1. hexagonal NiTe, +1% (0001) biaxial strain, out-of-plane dimension fixed: MACE-MPA-0 (machine-learned potential) energy relative to the unstrained cell 2.559 meV/atom, mean in-plane stress, positive in tension 2.139 GPa
2. InGa5SbAs5 (#156), +1% isotropic strain within the (0001) plane: DFT (PBEsol) energy relative to the unstrained cell 1.895 meV/atom, mean in-plane stress, positive in tension 1.304 GPa
3. Cs2LuAgI6 (#225), [110]–[001] shear strain: +1.5%: revPBE+D3(BJ) energy relative to the unstrained cell 0.056 meV/atom, shear stress 0.075 GPa
4. Ta2W2MoN5 (P3m1), +1.6% biaxial strain in the (0001) plane: PET-MAD-S 1.6 (machine-learned potential) energy relative to the unstrained cell 9.546 meV/atom, mean in-plane stress, positive in tension 9.109 GPa
5. ZrSnS4 (#156), [1-100]–[0001] shear strain: +1.5%: PBE+D3(BJ) energy relative to the unstrained cell 0.139 meV/atom, shear stress 0.138 GPa
6. Fe2CoCu (#10), +1.2% isotropic strain within the (001) plane: EAM (force field) energy relative to the unstrained cell 2.822 meV/atom, mean in-plane stress, positive in tension 3.118 GPa
7. Co4Pt2TiNiAl8 (Imm2), +1% biaxial strain in the (001) plane: PET-MAD-S 1.6 (machine-learned potential) energy relative to the unstrained cell 2.173 meV/atom, mean in-plane stress, positive in tension 2.628 GPa
8. β-cristobalite SiO2 (#122), +1% isotropic strain within the (001) plane: DFT (PBE) energy relative to the unstrained cell 0.127 meV/atom, mean in-plane stress, positive in tension 0.418 GPa
9. beta-GaSe (P63/mmc), +1.6% biaxial strain in the (0001) plane, other dimensions held: vdW-DF-cx energy relative to the unstrained cell 4.656 meV/atom, mean in-plane stress, positive in tension 1.674 GPa
10. KAgTe (#129), uniaxial [100] strain of +1.5%, laterally clamped: DFT (PBE) energy relative to the unstrained cell 0.934 meV/atom, uniaxial stress, positive in tension 0.623 GPa
11. HfSnS4 (#65), +2% isotropic strain within the (001) plane: DFT (PBE) energy relative to the unstrained cell 5.966 meV/atom, mean in-plane stress, positive in tension 2.062 GPa
12. AgCuNiSn (#25), +3% axial strain in the [001] direction: PET-OMat-S (machine-learned potential) energy relative to the unstrained cell 2.761 meV/atom, uniaxial stress, positive in tension 1.813 GPa